First-principles data

At the transition-state theory on r2SCAN+rVV10 level, a single Sn adatom on monolayer MoTe2 (remark: this method missed its lab check on barriers; a lower route may have been missed; functionals disagree on its spin; the prefactor is assumed, and may be tenfold off; only a scale, as the barrier is under 3 kT) shows a surface-diffusion hop rate per path, lowest-barrier direction, 400 °C of 1.2e+12 s⁻¹.
At the transition-state theory on PBEsol with r2SCAN+rVV10's prefactor level, a lone S ad-atom on W(100) (remark: the same calculation in r2SCAN+rVV10 missed its lab check on barriers) shows a surface-diffusion hop rate per path, lowest-barrier direction, 25 °C of 0.017 s⁻¹, a surface-diffusion hop rate per path, lowest-barrier direction, 100 °C of 14 s⁻¹, a surface-diffusion hop rate per path, lowest-barrier direction, 250 °C of 30000 s⁻¹ and a surface-diffusion hop rate per path, lowest-barrier direction, 400 °C of 2e+06 s⁻¹.
According to transition-state theory on PBEsol with r2SCAN+rVV10's prefactor, a lone Au adatom on 3% biaxially compressed Ir(111) (remark: not checked against measurements) has a surface-diffusion hop rate per path, lowest-barrier direction, 25 °C of 3.1e+09 s⁻¹, a surface-diffusion hop rate per path, lowest-barrier direction, 100 °C of 1e+10 s⁻¹ and a surface-diffusion hop rate per path, lowest-barrier direction, 250 °C of 4e+10 s⁻¹.
According to transition-state theory on r2SCAN+rVV10, a single Co adatom on a coherently strained Cu bilayer on a substrate of Ru(0001) (remark: not checked against measurements; the added element's arrangement is assumed; only a scale, as the barrier is under 3 kT) has a surface-diffusion hop rate per path, lowest-barrier direction, 25 °C of 2.3e+11 s⁻¹, a surface-diffusion hop rate per path, lowest-barrier direction, 100 °C of 4.2e+11 s⁻¹, a surface-diffusion hop rate per path, lowest-barrier direction, 250 °C of 8.3e+11 s⁻¹ and a surface-diffusion hop rate per path, lowest-barrier direction, 400 °C of 1.2e+12 s⁻¹.
According to transition-state theory on r2SCAN+rVV10 with RPBE's prefactor, a lone Ir adatom on 3% biaxially compressed Co(0001) (remark: not checked against measurements; only a scale, as the barrier is under 3 kT) has a surface-diffusion hop rate per path, lowest-barrier direction, 25 °C of 9.9e+11 s⁻¹, a surface-diffusion hop rate per path, lowest-barrier direction, 100 °C of 1.1e+12 s⁻¹, a surface-diffusion hop rate per path, lowest-barrier direction, 250 °C of 1.3e+12 s⁻¹ and a surface-diffusion hop rate per path, lowest-barrier direction, 400 °C of 1.4e+12 s⁻¹.
According to transition-state theory on r2SCAN+rVV10, a lone Ir ad-atom on Au(111) (remark: this method missed its lab check on barriers; functionals disagree on its spin; only a scale, as the barrier is under 3 kT) has a surface-diffusion hop rate per path, lowest-barrier direction, 250 °C of 1.7e+11 s⁻¹ and a surface-diffusion hop rate per path, lowest-barrier direction, 400 °C of 3.1e+11 s⁻¹.
According to transition-state theory on PBEsol with r2SCAN+rVV10's prefactor, a lone Ta ad-atom on Nb(100) (remark: the same calculation in r2SCAN+rVV10 missed its lab check on barriers) has a surface-diffusion hop rate per path, lowest-barrier direction, 25 °C of 0.00021 s⁻¹, a surface-diffusion hop rate per path, lowest-barrier direction, 100 °C of 0.37 s⁻¹, a surface-diffusion hop rate per path, lowest-barrier direction, 250 °C of 1900 s⁻¹ and a surface-diffusion hop rate per path, lowest-barrier direction, 400 °C of 210000 s⁻¹.
At the transition-state theory on PBEsol with r2SCAN+rVV10's prefactor level, a single V adatom on Zn(0001) (remark: the same calculation in r2SCAN+rVV10 missed its lab check on barriers) shows a surface-diffusion hop rate per path, lowest-barrier direction, 25 °C of 2.2e+08 s⁻¹, a surface-diffusion hop rate per path, lowest-barrier direction, 100 °C of 1.6e+09 s⁻¹, a surface-diffusion hop rate per path, lowest-barrier direction, 250 °C of 1.6e+10 s⁻¹ and a surface-diffusion hop rate per path, lowest-barrier direction, 400 °C of 5.5e+10 s⁻¹.
According to transition-state theory on r2SCAN+rVV10, a lone Mn adatom on 3% biaxially compressed Ta(110) (remark: not checked against measurements) has a surface-diffusion hop rate per path, lowest-barrier direction, 25 °C of 3.9e+08 s⁻¹, a surface-diffusion hop rate per path, lowest-barrier direction, 100 °C of 2.2e+09 s⁻¹, a surface-diffusion hop rate per path, lowest-barrier direction, 250 °C of 1.7e+10 s⁻¹ and a surface-diffusion hop rate per path, lowest-barrier direction, 400 °C of 5e+10 s⁻¹.
At the transition-state theory on PBEsol level, a lone Fe ad-atom on Rh(111) (remark: the same calculation in r2SCAN+rVV10 missed its lab check on barriers) shows a surface-diffusion hop rate per path, lowest-barrier direction, 25 °C of 8.9e+08 s⁻¹, a surface-diffusion hop rate per path, lowest-barrier direction, 100 °C of 4.5e+09 s⁻¹, a surface-diffusion hop rate per path, lowest-barrier direction, 250 °C of 2.8e+10 s⁻¹ and a surface-diffusion hop rate per path, lowest-barrier direction, 400 °C of 7.9e+10 s⁻¹.
According to transition-state theory on RPBE with r2SCAN+rVV10's prefactor, a single Ag adatom on Mo(110) under 1.5% of biaxial compression (remark: not checked against measurements) has a surface-diffusion hop rate per path, lowest-barrier direction, 25 °C of 3.9e+09 s⁻¹ and a surface-diffusion hop rate per path, lowest-barrier direction, 100 °C of 1.1e+10 s⁻¹.
According to transition-state theory on rev-vdW-DF2 with r2SCAN+rVV10's prefactor, an individual chromium adatom on the surface of monolayer 1T-PtS2 (remark: the same calculation in r2SCAN+rVV10 missed its lab check on barriers; a closer site of lower spin may have been missed) has a surface-diffusion hop rate per path, lowest-barrier direction, 25 °C of 6.3e+08 s⁻¹, a surface-diffusion hop rate per path, lowest-barrier direction, 100 °C of 3.5e+09 s⁻¹, a surface-diffusion hop rate per path, lowest-barrier direction, 250 °C of 2.4e+10 s⁻¹ and a surface-diffusion hop rate per path, lowest-barrier direction, 400 °C of 7.2e+10 s⁻¹.
According to transition-state theory on PBEsol with r2SCAN+rVV10's prefactor, an isolated Pt atom adsorbed on the bare (10-10) facet of wurtzite ZnO (remark: the same calculation in r2SCAN+rVV10 missed its lab check on barriers; the adatom is metastable, as it's lower once it enters or rearranges the surface) has a surface-diffusion hop rate per path, lowest-barrier direction, 25 °C of 9.3e+06 s⁻¹, a surface-diffusion hop rate per path, lowest-barrier direction, 100 °C of 9.4e+07 s⁻¹, a surface-diffusion hop rate per path, lowest-barrier direction, 250 °C of 1.3e+09 s⁻¹ and a surface-diffusion hop rate per path, lowest-barrier direction, 400 °C of 5.6e+09 s⁻¹.
At the transition-state theory on r2SCAN+rVV10 level, a single Au adatom on Cu(100) under 3% of biaxial tension (remark: not checked against measurements) shows a surface-diffusion hop rate per path, lowest-barrier direction, 25 °C of 15 s⁻¹, a surface-diffusion hop rate per path, lowest-barrier direction, 100 °C of 2600 s⁻¹, a surface-diffusion hop rate per path, lowest-barrier direction, 250 °C of 930000 s⁻¹ and a surface-diffusion hop rate per path, lowest-barrier direction, 400 °C of 2.4e+07 s⁻¹.
According to transition-state theory on rev-vdW-DF2, a single Pb adatom supported on a MoSe2 monolayer sheet (remark: the same calculation in r2SCAN+rVV10 missed its lab check on barriers; the prefactor is assumed, and may be tenfold off; only a scale, as the barrier is under 3 kT) has a surface-diffusion hop rate per path, lowest-barrier direction, 250 °C of 6.7e+11 s⁻¹ and a surface-diffusion hop rate per path, lowest-barrier direction, 400 °C of 1.6e+12 s⁻¹.
At the transition-state theory on PBEsol with r2SCAN+rVV10's prefactor level, a lone In ad-atom on Pt(111) (remark: the same calculation in r2SCAN+rVV10 missed its lab check on barriers) shows a surface-diffusion hop rate per path, lowest-barrier direction, 25 °C of 2.6e+10 s⁻¹ and a surface-diffusion hop rate per path, lowest-barrier direction, 100 °C of 5.7e+10 s⁻¹.
According to transition-state theory on r2SCAN+rVV10 with PBEsol's prefactor, a lone Ga ad-atom on Pd(100) (remark: this method missed its lab check on barriers; the slab's magnetism may be an artefact) has a surface-diffusion hop rate per path, lowest-barrier direction, 25 °C of 0.00084 s⁻¹, a surface-diffusion hop rate per path, lowest-barrier direction, 100 °C of 1.3 s⁻¹, a surface-diffusion hop rate per path, lowest-barrier direction, 250 °C of 5400 s⁻¹ and a surface-diffusion hop rate per path, lowest-barrier direction, 400 °C of 560000 s⁻¹.
At the transition-state theory on rev-vdW-DF2 with r2SCAN+rVV10's prefactor level, a single Co adatom on monolayer WS2 under 3% of biaxial tension (remark: the same calculation in r2SCAN+rVV10 missed its lab check on barriers) shows a surface-diffusion hop rate per path, lowest-barrier direction, 25 °C of 0.19 s⁻¹, a surface-diffusion hop rate per path, lowest-barrier direction, 100 °C of 92 s⁻¹, a surface-diffusion hop rate per path, lowest-barrier direction, 250 °C of 110000 s⁻¹ and a surface-diffusion hop rate per path, lowest-barrier direction, 400 °C of 5.3e+06 s⁻¹.
According to transition-state theory on PBEsol with r2SCAN+rVV10's prefactor, a single Si adatom on α-quartz SiO2(0001) with 9.7 geminal silanols per nm² (remark: the same calculation in r2SCAN+rVV10 missed its lab check on barriers; the adatom is only metastable, as it can react with the surface) has a surface-diffusion hop rate per path, lowest-barrier direction, 25 °C of 2.6 s⁻¹, a surface-diffusion hop rate per path, lowest-barrier direction, 100 °C of 1000 s⁻¹, a surface-diffusion hop rate per path, lowest-barrier direction, 250 °C of 950000 s⁻¹ and a surface-diffusion hop rate per path, lowest-barrier direction, 400 °C of 4.2e+07 s⁻¹.
According to transition-state theory on r2SCAN+rVV10, an individual silicon adatom on the surface of monolayer 1T-HfSe2 (remark: this method missed its lab check on barriers; may depend on the cell and k-mesh) has a surface-diffusion hop rate per path, lowest-barrier direction, 25 °C of 1300 s⁻¹, a surface-diffusion hop rate per path, lowest-barrier direction, 100 °C of 110000 s⁻¹, a surface-diffusion hop rate per path, lowest-barrier direction, 250 °C of 1.8e+07 s⁻¹ and a surface-diffusion hop rate per path, lowest-barrier direction, 400 °C of 3e+08 s⁻¹.
According to transition-state theory on rev-vdW-DF2 with r2SCAN+rVV10's prefactor, an isolated Ti adatom on graphene under 3% biaxial tensile strain (remark: the same calculation in r2SCAN+rVV10 missed its lab check on barriers; a closer site of lower spin may have been missed) has a surface-diffusion hop rate per path, lowest-barrier direction, 25 °C of 1900 s⁻¹, a surface-diffusion hop rate per path, lowest-barrier direction, 100 °C of 210000 s⁻¹, a surface-diffusion hop rate per path, lowest-barrier direction, 250 °C of 4.8e+07 s⁻¹ and a surface-diffusion hop rate per path, lowest-barrier direction, 400 °C of 9.7e+08 s⁻¹.
At the transition-state theory on r2SCAN+rVV10 with PBEsol's prefactor level, a lone P ad-atom on Hf(0001) (remark: this method missed its lab check on barriers; the program warned about an electronic state; the slab's magnetism may be an artefact) shows a surface-diffusion hop rate per path, lowest-barrier direction, 25 °C of 2.1e+09 s⁻¹, a surface-diffusion hop rate per path, lowest-barrier direction, 100 °C of 9.8e+09 s⁻¹, a surface-diffusion hop rate per path, lowest-barrier direction, 250 °C of 5.7e+10 s⁻¹ and a surface-diffusion hop rate per path, lowest-barrier direction, 400 °C of 1.5e+11 s⁻¹.
According to transition-state theory on RPBE with r2SCAN+rVV10's prefactor, a lone Cu adatom on the Zr-alloyed Al(111) surface, with Zr in 25% of top-layer sites (remark: not checked against measurements; the adatom is metastable, as it's lower once it enters or rearranges the surface; the added element's arrangement is assumed) has a surface-diffusion hop rate per path, lowest-barrier direction, 25 °C of 1.1e+11 s⁻¹.
According to transition-state theory on RPBE, a lone Ta ad-atom on Re(0001) (remark: the same calculation in r2SCAN+rVV10 missed its lab check on barriers; the prefactor is assumed, and may be tenfold off) has a surface-diffusion hop rate per path, lowest-barrier direction, 25 °C of 6.9e+08 s⁻¹, a surface-diffusion hop rate per path, lowest-barrier direction, 100 °C of 5.4e+09 s⁻¹, a surface-diffusion hop rate per path, lowest-barrier direction, 250 °C of 6.1e+10 s⁻¹ and a surface-diffusion hop rate per path, lowest-barrier direction, 400 °C of 2.5e+11 s⁻¹.
At the transition-state theory on rev-vdW-DF2 with r2SCAN+rVV10's prefactor level, an isolated zinc atom adsorbed on pristine monoclinic HfO2(-111) (remark: the same calculation in r2SCAN+rVV10 missed its lab check on barriers; the search for paths was incomplete) shows a surface-diffusion hop rate per path, lowest-barrier direction, 25 °C of 7e+11 s⁻¹.
According to transition-state theory on RPBE with PBEsol's prefactor, a lone O ad-atom on Zr(0001) (remark: the same calculation in r2SCAN+rVV10 missed its lab check on barriers; the program warned about an electronic state; the slab's magnetism may be an artefact) has a surface-diffusion hop rate per path, lowest-barrier direction, 25 °C of 2.1 s⁻¹, a surface-diffusion hop rate per path, lowest-barrier direction, 100 °C of 710 s⁻¹, a surface-diffusion hop rate per path, lowest-barrier direction, 250 °C of 550000 s⁻¹ and a surface-diffusion hop rate per path, lowest-barrier direction, 400 °C of 2.2e+07 s⁻¹.
At the transition-state theory on r2SCAN+rVV10 level, one Ga adatom on Si(111):H (one H on each surface Si) (remark: this method missed its lab check on barriers; may depend on the cell and k-mesh) shows a surface-diffusion hop rate per path, lowest-barrier direction, 25 °C of 7.8e+10 s⁻¹.
At the transition-state theory on rev-vdW-DF2 with r2SCAN+rVV10's prefactor level, an isolated Cr adatom on the bare AlN(10-10) surface (remark: the same calculation in r2SCAN+rVV10 missed its lab check on barriers; assumes that the spin changes freely along the path; the prefactor is assumed, and may be tenfold off) shows a surface-diffusion hop rate per path, lowest-barrier direction, 25 °C of 3.3e+09 s⁻¹, a surface-diffusion hop rate per path, lowest-barrier direction, 100 °C of 1.6e+10 s⁻¹, a surface-diffusion hop rate per path, lowest-barrier direction, 250 °C of 1e+11 s⁻¹ and a surface-diffusion hop rate per path, lowest-barrier direction, 400 °C of 2.7e+11 s⁻¹.
According to transition-state theory on rev-vdW-DF2 with r2SCAN+rVV10's prefactor, a single O adatom on bare NiAl(110) (remark: the same calculation in r2SCAN+rVV10 missed its lab check on barriers) has a surface-diffusion hop rate per path, lowest-barrier direction, 25 °C of 0.0015 s⁻¹, a surface-diffusion hop rate per path, lowest-barrier direction, 100 °C of 2.2 s⁻¹, a surface-diffusion hop rate per path, lowest-barrier direction, 250 °C of 8900 s⁻¹ and a surface-diffusion hop rate per path, lowest-barrier direction, 400 °C of 890000 s⁻¹.
According to transition-state theory on r2SCAN+rVV10 with rev-vdW-DF2's prefactor, a lone In atom on otherwise adsorbate-free θ-TaN(0001) with Ta as the outermost layer (remark: this method missed its lab check on barriers; the program warned about an electronic state; the slab's magnetism may be an artefact; only a scale, as the barrier is under 3 kT) has a surface-diffusion hop rate per path, lowest-barrier direction, 250 °C of 1.2e+11 s⁻¹ and a surface-diffusion hop rate per path, lowest-barrier direction, 400 °C of 2.1e+11 s⁻¹.
According to transition-state theory on RPBE with PBEsol's prefactor, a lone Au adatom on 1.5% biaxially compressed Ti(0001) (remark: not checked against measurements; only a scale, as the barrier is under 3 kT) has a surface-diffusion hop rate per path, lowest-barrier direction, 100 °C of 1.2e+11 s⁻¹, a surface-diffusion hop rate per path, lowest-barrier direction, 250 °C of 2.5e+11 s⁻¹ and a surface-diffusion hop rate per path, lowest-barrier direction, 400 °C of 3.8e+11 s⁻¹.
At the transition-state theory on r2SCAN+rVV10 level, a lone W adatom on 3% biaxially compressed Ag(111) (remark: not checked against measurements; only a scale, as the barrier is under 3 kT) shows a surface-diffusion hop rate per path, lowest-barrier direction, 25 °C of 3.9e+11 s⁻¹, a surface-diffusion hop rate per path, lowest-barrier direction, 100 °C of 4.7e+11 s⁻¹, a surface-diffusion hop rate per path, lowest-barrier direction, 250 °C of 5.9e+11 s⁻¹ and a surface-diffusion hop rate per path, lowest-barrier direction, 400 °C of 6.6e+11 s⁻¹.